Calculated properties

| crystal | space group | case | functional | HSE06+SOC band gap of the bands used [eV] |
|---|---|---|---|---|
| Li3Hf2Zr2Ni4In3Pb | Cm | temperature: 300, bands: hse06, carriers: electrons, doping: 19 | r2SCAN's bands fitted to HSE06's (with spin-orbit coupling) | 0.59 |
| chalcopyrite MgSnAs2 | I-42d | temperature: 600, bands: hse06, carriers: electrons, doping: 19 | r2SCAN's bands fitted to HSE06's (with spin-orbit coupling) | 1.43 |
| Mg3CdSb8 | C222 | - | r2SCAN's bands fitted to HSE06's (with spin-orbit coupling) | 1.23 |
| stannite Cu2HgGeS4 | - | - | r2SCAN's bands fitted to HSE06's (with spin-orbit coupling) | 1.09 |
| platinum(II) iodide | R-3 | - | r2SCAN's bands fitted to HSE06's (with spin-orbit coupling) | 1.87 |
| Au2SbAsTe2 | Cc | temperature: 600, bands: hse06, carriers: electrons, doping: 19 | r2SCAN's bands fitted to HSE06's (with spin-orbit coupling) | 0.47 |
| Cu2HgTiSe4 | I-42m | temperature: 600, bands: hse06, carriers: holes, doping: 19 | r2SCAN's bands fitted to HSE06's (with spin-orbit coupling) | 1.00 |
| rock-salt lead telluride | - | temperature: 600, bands: hse06, carriers: holes, doping: 19 | r2SCAN's bands fitted to HSE06's (with spin-orbit coupling) | 0.20 |
| BaCu2SnTe4 | Ama2 | temperature: 300, bands: hse06, carriers: holes, doping: 19 | r2SCAN's bands fitted to HSE06's (with spin-orbit coupling) | 0.80 |
| Ge2Te3 | R-3 | temperature: 600, bands: hse06, carriers: electrons, doping: 19 | r2SCAN's bands fitted to HSE06's (with spin-orbit coupling) | 1.11 |
| PaCoGe | Pnma | - | r2SCAN's bands fitted to HSE06's (with spin-orbit coupling) | 0.45 |
| tin diselenide | Fd-3m | temperature: 900, bands: hse06, carriers: holes, doping: 19 | r2SCAN's bands fitted to HSE06's (with spin-orbit coupling) | 1.01 |